Computed values

Compound & Space group & Case & Method & V/N [A^3/atom] \\
\hline
CoIrSi2 & P21 & - & r2SCAN & 12.0 \\
WTaSe2Te2 & P-6m2 & - & PBE+D3(BJ) & 22.3 \\
CuAu-ordered GaP0.5As0.5 & - & -1.6% biaxial strain in the (001) plane & PBE & 21.8 \\
ordered SrZr0.5Ti0.5O3 & Pmm2 & - & vdW-DF-C09 & 13.1 \\